According to DD-PBE0 on HSE06 geometries, Be on Ga's site next to Fe on Ga's site in wurtzite GaN in P63mc (charge -1, spin 5/2, about C1 symmetry, nucleus: Ga with 4 N at 1.95 Å, 3.17 Å from the atom with the most spin) has a C_Q(⁶⁹Ga) of 2.50 MHz and a Voronoi atomic spin population ρ of 0.009 electrons.